PBE run on Fe3RhN (Pm-3m), -0.8% biaxial strain in the (111) plane finished: electronic density of states near the Fermi level (within about 0.2 eV) = 1.189 states/eV per atom, near-E_F spin polarization = -5.12 %, largest local magnetic moment (spin contribution) = 2.085 μB